Calculated properties

* V2Al7Be2RbO18 in R-3m, #166: DFT-r2SCAN E_form -3.0 eV atom⁻¹
* strontium lanthanum aluminum oxide (Sr2LaAlO5) in C2, #5: DFT-HSE06 E_form -3.1 eV atom⁻¹
* strontium palladium aluminum hydride (Sr3Pd3AlH12) in R-3m, #166: DFT-r2SCAN E_form -0.4 eV atom⁻¹
* TaSeCl in C2/m, #12: vdW-DF-cx E_form -1.1 eV atom⁻¹
* Bi2Mn3InO11 in Pn-3: DFT-HSE06 E_form -1.4 eV atom⁻¹
* intermetallic TiCo7Ga16 in I4/mmm, #139: DFT-r2SCAN E_form -0.2 eV atom⁻¹
* Al4In2As6H in C2, #5: r2SCAN+rVV10 E_form -0.3 eV atom⁻¹
* beryllium gallium oxide (BeGa2O4) in Pnma, #62: DFT-HSE06 E_form -2.2 eV atom⁻¹
* gallium hafnium nitride (GaHf3N2) in P63/mmc, #194: DFT-r2SCAN E_form -1.4 eV atom⁻¹
* sillenite-type GaBi12O20: DFT-r2SCAN E_form -1.3 eV atom⁻¹
* intermetallic NaHf12Ru10Bi4 in P4/mmm, #123: DFT-r2SCAN E_form -0.7 eV atom⁻¹
* barium tantalum oxide (Ba13Ta16O48) in Fm-3m, #225: DFT-r2SCAN E_form -3.2 eV atom⁻¹
* RhGa14SiN16 in Cm, #8: DFT-r2SCAN E_form -0.6 eV atom⁻¹
* niobium tungsten boride (Nb3WB4) in Amm2, #38: DFT-r2SCAN E_form -0.8 eV atom⁻¹
* gadolinium copper zinc oxide (Gd7Cu16ZnO32) in P1, #1: r2SCAN+U E_form -1.7 eV atom⁻¹
* Sr2CoAlO6 in Fm-3m: DFT-r2SCAN E_form -2.4 eV atom⁻¹
* α-GeTe in R3m: DFT-r2SCAN E_form 0.0 eV atom⁻¹; vs measured: formation enthalpy -7.8 kcal/mol (298 K)
* KTh2ONF4 in I-4m2: r2SCAN+rVV10 E_form -3.7 eV atom⁻¹
* Ta2B (ditantalum boride) in P-3m1, #164: DFT-r2SCAN E_form -0.4 eV atom⁻¹
* B1 barium oxide: r2SCAN+rVV10 E_form -2.8 eV atom⁻¹; vs measured: formation enthalpy -133.4 kcal/mol (heat of oxidation per mole of metal)
* ThAl4C4 in I4/m: DFT-r2SCAN E_form -0.3 eV atom⁻¹
* tungsten silicide (W2Si) in P4/mmm, #123: DFT-r2SCAN E_form -0.2 eV atom⁻¹
* chromium oxide (Cr5O12) in Pbcn, #60: r2SCAN+U E_form -1.8 eV atom⁻¹; vs measured: formation enthalpy -2888.9 kJ/mol (298 K)
* barium strontium indium oxide (Ba2SrIn2O6) in C2/m, #12: DFT-HSE06 E_form -2.2 eV atom⁻¹
* lutetium manganese vanadium oxide (LuMnVO4) in P4122, #91: DFT-r2SCAN E_form -2.8 eV atom⁻¹
* HoWO4Cl in C2/m: DFT-r2SCAN E_form -2.9 eV atom⁻¹
* Hf2C in R-3m: DFT-r2SCAN E_form -0.7 eV atom⁻¹
* ZrPt2 in Pnma: DFT-r2SCAN E_form -1.1 eV atom⁻¹
* thorium hafnium oxide (ThHfO4) in P2/c, #13: DFT-r2SCAN E_form -4.0 eV atom⁻¹
* 27H-silicon carbide: DFT-r2SCAN E_form -0.3 eV atom⁻¹; vs measured: SiC (3C, F-43m): formation enthalpy -62.7 kJ/mol (298 K)
* intermetallic Ni3Sn2 in Pnma, #62: DFT-r2SCAN E_form -0.2 eV atom⁻¹; vs measured: Ni3Sn2 (NiAs type, P63/mmc): formation enthalpy -157 kJ/mol, or -0.325 eV/atom (298 K)
* yttrium scandium sulfide (Y4Sc3S8) in I4/mmm, #139: DFT-PBEsol E_form -2.1 eV atom⁻¹